First-principles data

| compound | system | method | remark | lower bound on the transition state's imaginary frequency [cm-1] |
|---|---|---|---|---|
| hydroxylated α-cristobalite SiO<sub>2</sub>(101) (4.9 OH/nm², single silanols) | etch step (*NH)SiF3 + HCl(g) → *NH2 + SiClF3(g) (HCl breaking the last Si-N back bond), cell area 1.63 nm² | r2SCAN+rVV10 | the reference surface relaxed to a lower form; the saddle covers only a later part of the step; so low a frequency is only rough | 43 |
| β-Si<sub>3</sub>N<sub>4</sub>(0001) surface with 6.0 Si-H and 6.0 NH groups per nm² | etch step (*N)2(*NH)SiH + HF(g) + HF(g) → (*N)2SiHF···*NH2 + HF(g) (HF adding across the Si-N back bond (to *NH), with a second HF as the proton's relay), cell area 1.50 nm² | r2SCAN+rVV10 | so low a frequency is only rough | 163 |